## Cu2Ti3O7 in P-1
r²SCAN results
decomposition energy (negative if stable): 38 meV/atom

## BiMg3Al5Te9 in P1
r²SCAN+rVV10 results
decomposition energy (negative if stable): 22 meV/atom
atomization energy per atom: 3.36 eV per atom